Relaxed structures from a DFT study of interstitial Cl at the 1/2⟨110⟩ 60° dislocation in Au (Fm-3m)

They can include metastable forms and reference structures, such as a clean host or a free molecule. Learned potentials proposed many of the starting structures, and made any amorphous part.

The defect in the dipole's cell (Au630Cl), relaxed in PBEsol with the first 426 atoms held:
631
Lattice="43.9403 0 -0.7218 1.2405 28.2963 0.7132 0 0 8.6613" pbc="T T T"
Au 25.762 1.048 -0.359
Au 20.598 1.246 -0.286
Au 27.482 3.318 -0.309
Au 22.343 3.484 -0.265
Au 42.462 10.467 -0.264
Au 44.093 12.923 -0.321
Au 29.203 5.614 -0.243
Au 34.266 5.583 -0.192
Au 24.117 5.735 -0.234
Au 30.933 7.942 -0.177
Au 25.957 8.037 -0.189
Au 40.888 8.031 -0.162
Au 37.557 10.347 -0.157
Au 39.33 5.637 -0.109
Au 35.922 7.942 -0.146
Au 32.637 10.303 -0.128
Au 27.719 10.375 -0.126
Au 29.42 12.727 -0.066
Au 42.842 3.41 -0.025
Au 24.541 12.894 -0.036
Au 26.217 15.231 0.034
Au 21.354 15.452 0.074
Au 23.052 17.79 0.144
Au 24.841 20.127 0.2
Au 19.93 20.302 0.224
Au 3.418 10.666 0.269
Au 21.758 22.606 0.272
Au 23.527 24.86 0.304
Au 25.272 27.098 0.326
Au 1.867 8.208 0.388
Au 20.11 27.293 0.397
Au 0.494 5.775 0.713
Au 2.457 1.239 0.805
Au 4.097 3.591 0.917
Au 23.183 1.144 1.118
Au 7.662 1.351 1.085
Au 18.012 1.334 1.193
Au 12.848 1.4 1.218
Au 24.919 3.391 1.15
Au 19.751 3.582 1.217
Au 31.735 5.588 1.218
Au 26.666 5.664 1.198
Au 21.545 5.822 1.233
Au 5.761 5.899 1.224
Au 43.357 8.107 1.224
Au 40.011 10.398 1.245
Au 9.334 3.659 1.262
Au 14.542 3.7 1.284
Au 36.798 5.597 1.295
Au 16.305 5.97 1.303
Au 33.429 7.931 1.283
Au 28.44 7.978 1.257
Au 38.409 7.977 1.301
Au 23.492 8.119 1.263
Au 18.646 8.322 1.307
Au 30.175 10.324 1.317
Au 35.1 10.313 1.308
Au 25.274 10.454 1.323
Au 41.872 5.698 1.374
Au 11.007 5.981 1.366
Au 9.122 8.33 1.445
Au 13.89 8.419 1.369
Au 20.42 10.669 1.357
Au 15.572 10.831 1.417
Au 26.977 12.796 1.392
Au 22.11 13.006 1.426
Au 10.721 10.801 1.496
Au 12.356 13.234 1.533
Au 17.24 13.196 1.471
Au 23.786 15.341 1.499
Au 18.917 15.545 1.533
Au 5.866 10.718 1.619
Au 7.485 13.149 1.627
Au 9.132 15.587 1.625
Au 14.023 15.634 1.564
Au 25.477 17.678 1.568
Au 20.619 17.889 1.6
Au 10.79 18.008 1.618
Au 15.715 18.008 1.606
Au 7.477 20.34 1.625
Au 12.456 20.394 1.639
Au 9.081 22.722 1.625
Au 5.604 24.982 1.56
Au 7.237 27.334 1.633
Au 4.296 8.295 1.67
Au 4.246 15.476 1.737
Au 5.88 17.917 1.686
Au 22.399 20.224 1.661
Au 17.445 20.357 1.665
Au 24.326 22.521 1.693
Au 14.144 22.739 1.703
Au 19.211 22.674 1.725
Au 10.732 25.063 1.705
Au 0.971 10.565 1.813
Au 2.598 13.026 1.765
Au 20.953 24.951 1.775
Au 15.841 25.058 1.786
Au 22.688 27.201 1.808
Au 12.407 27.382 1.825
Au 17.54 27.356 1.858
Au 1.488 3.501 2.22
Au 3.093 5.848 2.314
Au 5.052 1.319 2.366
Au 25.762 1.048 2.528
Au 20.598 1.246 2.601
Au 10.262 1.38 2.627
Au 27.482 3.318 2.578
Au 22.343 3.484 2.622
Au 6.723 3.623 2.591
Au 29.203 5.614 2.644
Au 42.462 10.467 2.623
Au 44.093 12.923 2.566
Au 15.429 1.388 2.66
Au 11.938 3.695 2.737
Au 17.148 3.66 2.698
Au 34.266 5.583 2.695
Au 24.117 5.735 2.653
Au 18.942 5.908 2.709
Au 30.933 7.942 2.711
Au 35.922 7.942 2.741
Au 25.957 8.037 2.698
Au 40.888 8.031 2.725
Au 21.054 8.219 2.725
Au 37.557 10.347 2.73
Au 39.33 5.637 2.779
Au 8.383 5.939 2.796
Au 13.651 5.997 2.784
Au 11.514 8.386 2.846
Au 16.263 8.397 2.781
Au 32.637 10.303 2.759
Au 27.719 10.375 2.761
Au 22.843 10.556 2.78
Au 17.998 10.77 2.828
Au 29.42 12.727 2.821
Au 42.842 3.41 2.863
Au 13.146 10.839 2.897
Au 24.541 12.894 2.851
Au 19.678 13.114 2.891
Au 14.798 13.238 2.943
Au 26.217 15.231 2.922
Au 6.713 8.3 2.967
Au 8.297 10.752 2.992
Au 9.92 13.196 3.019
Au 21.354 15.452 2.961
Au 11.576 15.624 3.033
Au 16.472 15.608 2.99
Au 23.052 17.79 3.031
Au 18.173 17.963 3.049
Au 6.548 22.679 3.028
Au 4.653 27.264 2.984
Au 5.044 13.1 3.134
Au 6.69 15.538 3.118
Au 8.333 17.971 3.086
Au 13.252 18.023 3.052
Au 24.841 20.127 3.087
Au 4.998 20.283 3.091
Au 19.93 20.302 3.111
Au 9.963 20.378 3.069
Au 14.952 20.387 3.098
Au 11.613 22.74 3.112
Au 8.168 25.039 3.072
Au 3.418 10.666 3.156
Au 3.428 17.845 3.199
Au 21.758 22.606 3.159
Au 16.676 22.719 3.165
Au 23.527 24.86 3.191
Au 18.393 25.019 3.232
Au 13.289 25.069 3.204
Au 25.272 27.098 3.213
Au 9.827 27.364 3.191
Au 1.867 8.208 3.275
Au 20.11 27.293 3.284
Au 14.975 27.384 3.3
Au 0.494 5.775 3.6
Au 2.457 1.239 3.692
Au 4.097 3.591 3.804
Au 23.183 1.144 4.005
Au 7.662 1.351 3.972
Au 24.919 3.391 4.037
Au 18.012 1.334 4.08
Au 12.848 1.4 4.105
Au 19.751 3.582 4.104
Au 9.334 3.659 4.149
Au 31.735 5.588 4.105
Au 26.666 5.664 4.085
Au 21.545 5.822 4.12
Au 5.761 5.899 4.111
Au 28.44 7.978 4.144
Au 43.357 8.107 4.111
Au 40.011 10.398 4.132
Au 14.542 3.7 4.171
Au 36.798 5.597 4.182
Au 16.305 5.97 4.191
Au 33.429 7.931 4.17
Au 38.409 7.977 4.188
Au 23.492 8.119 4.15
Au 18.646 8.322 4.194
Au 30.175 10.324 4.204
Au 35.1 10.313 4.195
Au 25.274 10.454 4.21
Au 20.42 10.669 4.245
Au 41.872 5.698 4.261
Au 11.007 5.981 4.253
Au 9.122 8.33 4.332
Au 13.89 8.419 4.257
Au 15.572 10.831 4.304
Au 26.977 12.796 4.279
Au 22.11 13.006 4.313
Au 10.721 10.801 4.383
Au 12.356 13.234 4.42
Au 17.24 13.196 4.358
Au 23.786 15.341 4.386
Au 18.917 15.545 4.42
Au 5.604 24.982 4.447
Au 5.866 10.718 4.506
Au 7.485 13.149 4.514
Au 9.132 15.587 4.512
Au 14.023 15.634 4.451
Au 25.477 17.678 4.455
Au 20.619 17.889 4.487
Au 10.79 18.008 4.505
Au 15.715 18.008 4.493
Au 22.399 20.224 4.548
Au 7.477 20.34 4.512
Au 12.456 20.394 4.526
Au 9.081 22.722 4.512
Au 7.237 27.334 4.52
Au 4.296 8.295 4.557
Au 4.246 15.476 4.624
Au 5.88 17.917 4.573
Au 17.445 20.357 4.552
Au 24.326 22.521 4.58
Au 14.144 22.739 4.59
Au 19.211 22.674 4.612
Au 10.732 25.063 4.592
Au 0.971 10.565 4.7
Au 2.598 13.026 4.652
Au 20.953 24.951 4.662
Au 15.841 25.058 4.673
Au 22.688 27.201 4.695
Au 12.407 27.382 4.712
Au 17.54 27.356 4.746
Au 1.488 3.501 5.107
Au 3.093 5.848 5.201
Au 5.052 1.319 5.253
Au 25.762 1.048 5.415
Au 20.598 1.246 5.488
Au 10.262 1.38 5.514
Au 15.429 1.388 5.547
Au 27.482 3.318 5.465
Au 22.343 3.484 5.51
Au 6.723 3.623 5.478
Au 29.203 5.614 5.531
Au 24.117 5.735 5.54
Au 42.462 10.467 5.51
Au 44.093 12.923 5.453
Au 11.938 3.695 5.624
Au 17.148 3.66 5.586
Au 34.266 5.583 5.582
Au 18.942 5.908 5.596
Au 30.933 7.942 5.598
Au 35.922 7.942 5.628
Au 25.957 8.037 5.586
Au 40.888 8.031 5.612
Au 21.054 8.219 5.612
Au 32.637 10.303 5.647
Au 37.557 10.347 5.617
Au 27.719 10.375 5.648
Au 39.33 5.637 5.666
Au 8.383 5.94 5.683
Au 13.651 5.997 5.671
Au 11.514 8.386 5.733
Au 16.263 8.397 5.668
Au 22.843 10.556 5.667
Au 17.998 10.77 5.715
Au 29.42 12.727 5.709
Au 24.541 12.894 5.738
Au 42.842 3.41 5.75
Au 13.145 10.839 5.784
Au 19.678 13.114 5.778
Au 14.798 13.238 5.83
Au 26.217 15.231 5.809
Au 21.354 15.452 5.848
Au 6.713 8.3 5.855
Au 8.297 10.752 5.879
Au 9.92 13.196 5.906
Au 11.576 15.624 5.92
Au 16.472 15.608 5.877
Au 23.052 17.79 5.918
Au 13.252 18.023 5.939
Au 18.173 17.963 5.936
Au 6.548 22.679 5.916
Au 4.653 27.264 5.871
Au 3.418 10.666 6.043
Au 5.044 13.1 6.021
Au 6.69 15.538 6.005
Au 8.333 17.971 5.973
Au 24.841 20.127 5.974
Au 4.998 20.283 5.978
Au 19.93 20.302 5.998
Au 9.963 20.378 5.956
Au 14.952 20.387 5.985
Au 21.758 22.606 6.046
Au 11.613 22.74 5.999
Au 8.168 25.039 5.959
Au 3.428 17.845 6.086
Au 16.676 22.719 6.052
Au 23.527 24.86 6.078
Au 18.393 25.019 6.119
Au 13.289 25.069 6.091
Au 25.272 27.098 6.1
Au 9.827 27.364 6.078
Au 1.867 8.208 6.162
Au 20.11 27.293 6.171
Au 14.975 27.384 6.187
Au 0.494 5.775 6.487
Au 2.457 1.239 6.579
Au 4.097 3.591 6.692
Au 23.183 1.144 6.893
Au 7.662 1.351 6.859
Au 24.919 3.391 6.925
Au 18.012 1.334 6.968
Au 12.848 1.4 6.992
Au 19.751 3.582 6.991
Au 9.334 3.659 7.037
Au 31.735 5.588 6.992
Au 26.666 5.664 6.973
Au 21.545 5.822 7.007
Au 5.761 5.899 6.998
Au 28.44 7.978 7.031
Au 23.492 8.119 7.038
Au 43.357 8.107 6.999
Au 40.011 10.398 7.019
Au 14.542 3.7 7.058
Au 36.798 5.597 7.069
Au 41.872 5.698 7.149
Au 11.007 5.981 7.14
Au 16.305 5.97 7.078
Au 33.429 7.931 7.057
Au 38.409 7.977 7.075
Au 18.646 8.322 7.081
Au 13.89 8.419 7.144
Au 30.175 10.324 7.091
Au 35.1 10.313 7.083
Au 25.274 10.454 7.098
Au 20.42 10.669 7.131
Au 9.122 8.33 7.219
Au 15.572 10.831 7.191
Au 26.977 12.796 7.167
Au 22.11 13.006 7.2
Au 17.24 13.196 7.245
Au 10.721 10.801 7.27
Au 12.356 13.234 7.307
Au 23.786 15.341 7.274
Au 18.917 15.545 7.307
Au 14.023 15.634 7.338
Au 25.477 17.678 7.343
Au 5.604 24.982 7.334
Au 4.296 8.295 7.444
Au 5.866 10.718 7.393
Au 7.485 13.149 7.402
Au 9.132 15.587 7.399
Au 20.619 17.889 7.374
Au 10.79 18.008 7.392
Au 15.715 18.008 7.38
Au 22.399 20.224 7.435
Au 7.477 20.34 7.399
Au 12.456 20.394 7.413
Au 17.445 20.357 7.439
Au 9.081 22.722 7.399
Au 7.237 27.334 7.407
Au 2.598 13.026 7.539
Au 4.246 15.476 7.511
Au 5.88 17.917 7.461
Au 24.326 22.521 7.468
Au 14.144 22.739 7.477
Au 19.211 22.674 7.499
Au 20.953 24.951 7.549
Au 10.732 25.063 7.479
Au 0.971 10.565 7.586
Au 15.841 25.058 7.56
Au 22.688 27.201 7.582
Au 12.407 27.382 7.599
Au 17.54 27.356 7.633
Au 1.488 3.502 7.994
Au 5.052 1.319 8.14
Au 3.093 5.848 8.088
Au 10.262 1.38 8.401
Au 15.429 1.388 8.434
Au 6.723 3.623 8.365
Au 11.938 3.695 8.511
Au 17.148 3.66 8.472
Au 18.942 5.908 8.483
Au 21.054 8.219 8.499
Au 8.383 5.939 8.569
Au 13.651 5.997 8.558
Au 11.514 8.386 8.62
Au 16.263 8.397 8.555
Au 22.843 10.556 8.554
Au 17.998 10.77 8.602
Au 6.713 8.3 8.741
Au 13.146 10.839 8.671
Au 19.678 13.114 8.665
Au 14.798 13.238 8.717
Au 8.297 10.752 8.766
Au 9.92 13.196 8.793
Au 11.576 15.624 8.807
Au 16.472 15.608 8.764
Au 13.252 18.023 8.826
Au 18.173 17.963 8.823
Au 9.963 20.378 8.843
Au 6.548 22.679 8.802
Au 8.168 25.039 8.846
Au 4.653 27.264 8.757
Au 5.044 13.1 8.908
Au 6.69 15.538 8.892
Au 8.333 17.971 8.86
Au 4.998 20.283 8.865
Au 14.952 20.387 8.872
Au 11.613 22.74 8.886
Au 16.676 22.719 8.939
Au 3.428 17.845 8.973
Au 18.393 25.019 9.006
Au 13.289 25.069 8.977
Au 9.827 27.364 8.965
Au 14.975 27.384 9.074
Au 30.919 0.961 -0.386
Au 36.062 0.971 -0.273
Au 32.598 3.262 -0.282
Au 37.71 3.29 -0.154
Au 39.212 12.755 -0.191
Au 40.865 15.194 -0.221
Au 41.22 1.075 -0.065
Au 34.312 12.676 -0.105
Au 35.977 15.062 -0.099
Au 37.63 17.457 -0.085
Au 39.201 19.934 -0.122
Au 31.086 15.073 -0.021
Au 32.752 17.43 0.012
Au 34.447 19.822 0.025
Au 27.903 17.563 0.093
Au 29.658 19.909 0.124
Au 31.597 22.282 0.124
Au 33.94 24.659 0.149
Au 26.778 22.431 0.221
Au 28.697 24.725 0.232
Au 39.188 24.74 0.331
Au 30.458 26.984 0.256
Au 35.633 26.971 0.296
Au 40.838 27.039 0.553
Au 44.42 24.848 0.732
Au 43.038 22.444 1.043
Au 33.485 0.945 1.094
Au 28.342 0.999 1.059
Au 30.04 3.283 1.132
Au 35.152 3.258 1.22
Au 41.656 12.826 1.189
Au 43.307 15.28 1.155
Au 41.604 20.01 1.234
Au 38.273 22.308 1.215
Au 38.632 0.999 1.283
Au 36.762 12.706 1.305
Au 38.426 15.109 1.288
Au 40.059 17.549 1.279
Au 43.804 1.155 1.45
Au 40.268 3.343 1.36
Au 31.864 12.683 1.362
Au 33.534 15.057 1.388
Au 35.195 17.454 1.403
Au 36.813 19.898 1.388
Au 28.649 15.138 1.453
Au 30.33 17.486 1.497
Au 32.055 19.859 1.527
Au 33.97 22.235 1.464
Au 2.071 27.196 1.47
Au 27.257 19.998 1.609
Au 29.212 22.345 1.626
Au 4.064 22.616 1.605
Au 36.548 24.636 1.605
Au 31.292 24.67 1.632
Au 2.551 20.187 1.742
Au 26.11 24.794 1.716
Au 33.043 26.938 1.688
Au 27.866 27.036 1.733
Au 0.987 17.733 1.835
Au 38.211 26.977 1.833
Au 41.808 24.78 2.046
Au 43.415 27.109 2.117
Au 30.91 0.964 2.496
Au 36.049 0.938 2.622
Au 32.594 3.262 2.599
Au 42.491 17.637 2.637
Au 44.045 20.089 2.559
Au 37.703 3.279 2.734
Au 39.212 12.758 2.698
Au 40.87 15.179 2.667
Au 40.615 22.353 2.655
Au 41.201 1.064 2.821
Au 34.312 12.682 2.782
Au 35.978 15.079 2.785
Au 37.628 17.487 2.782
Au 39.179 19.947 2.786
Au 31.09 15.081 2.866
Au 32.764 17.452 2.894
Au 34.451 19.861 2.922
Au 36.187 22.25 2.927
Au 27.903 17.563 2.979
Au 29.661 19.914 3.015
Au 31.622 22.287 3.042
Au 33.913 24.612 3.036
Au 3.05 24.927 2.954
Au 26.789 22.432 3.108
Au 1.577 22.535 3.099
Au 28.688 24.723 3.122
Au 30.453 26.979 3.139
Au 1.807 15.382 3.249
Au 39.12 24.682 3.212
Au 35.617 26.916 3.172
Au 40.788 27.011 3.441
Au 44.429 24.856 3.617
Au 28.341 1 3.945
Au 43.075 22.438 3.919
Au 33.473 0.957 3.97
Au 30.04 3.283 4.02
Au 43.307 15.28 4.043
Au 35.149 3.261 4.099
Au 41.657 12.825 4.081
Au 40.061 17.55 4.149
Au 41.615 19.989 4.111
Au 38.615 0.975 4.171
Au 40.263 3.336 4.244
Au 31.863 12.684 4.247
Au 36.762 12.71 4.19
Au 38.426 15.115 4.174
Au 43.803 1.156 4.335
Au 28.649 15.138 4.339
Au 33.533 15.061 4.272
Au 35.196 17.46 4.284
Au 36.824 19.907 4.332
Au 30.331 17.486 4.381
Au 32.06 19.861 4.414
Au 2.072 27.199 4.355
Au 27.256 19.998 4.495
Au 29.218 22.347 4.524
Au 34.029 22.26 4.523
Au 38.301 22.354 4.526
Au 4.054 22.616 4.487
Au 36.497 24.565 4.543
Au 31.289 24.676 4.522
Au 2.545 20.191 4.625
Au 26.111 24.795 4.605
Au 33.036 26.942 4.56
Au 27.866 27.037 4.62
Au 0.987 17.736 4.721
Au 38.184 26.916 4.732
Au 41.829 24.782 4.92
Au 43.417 27.114 5
Au 30.915 0.964 5.383
Au 44.049 20.085 5.449
Au 36.052 0.962 5.497
Au 32.594 3.266 5.49
Au 42.488 17.636 5.526
Au 37.706 3.286 5.616
Au 39.211 12.755 5.586
Au 40.865 15.193 5.556
Au 37.634 17.472 5.649
Au 40.731 22.334 5.584
Au 41.21 1.065 5.706
Au 34.312 12.679 5.666
Au 35.976 15.072 5.669
Au 39.21 19.948 5.686
Au 31.086 15.074 5.751
Au 32.752 17.433 5.778
Au 34.449 19.832 5.81
Au 3.054 24.928 5.843
Au 27.903 17.563 5.865
Au 29.66 19.909 5.901
Au 31.629 22.288 5.935
Au 33.918 24.66 5.947
Au 26.776 22.431 5.991
Au 1.58 22.535 5.987
Au 28.698 24.728 6.01
Au 30.457 26.987 6.026
Au 35.607 26.971 6.029
Au 1.806 15.384 6.136
Au 39.167 24.615 6.119
Au 40.812 27.005 6.326
Au 44.431 24.859 6.502
Au 28.344 1 6.834
Au 33.485 0.96 6.864
Au 30.043 3.281 6.908
Au 43.306 15.281 6.93
Au 43.121 22.429 6.856
Au 35.151 3.267 6.989
Au 41.655 12.829 6.966
Au 40.048 17.559 7.046
Au 41.625 19.989 7.017
Au 38.643 1.008 7.053
Au 40.272 3.345 7.131
Au 31.864 12.682 7.135
Au 36.762 12.705 7.076
Au 38.422 15.116 7.06
Au 43.808 1.156 7.223
Au 33.531 15.048 7.16
Au 28.648 15.138 7.227
Au 35.178 17.416 7.175
Au 36.83 19.746 7.178
Au 2.075 27.2 7.241
Au 30.328 17.482 7.27
Au 32.058 19.844 7.298
Au 34.059 22.239 7.328
Au 27.253 19.997 7.382
Au 29.197 22.343 7.396
Cl 36.75 22.311 7.364
Au 4.054 22.616 7.372
Au 31.301 24.691 7.41
Au 36.563 24.787 7.407
Au 2.547 20.19 7.513
Au 26.113 24.795 7.49
Au 27.867 27.038 7.508
Au 33.046 26.958 7.459
Au 0.986 17.736 7.609
Au 38.255 26.999 7.595
Au 41.832 24.769 7.812
Au 43.426 27.11 7.889
Au 44.052 20.085 8.348
Au 40.562 22.366 8.345
Au 42.486 17.637 8.415
Au 3.052 24.929 8.729
Au 1.603 22.532 8.896
Au 1.807 15.383 9.022
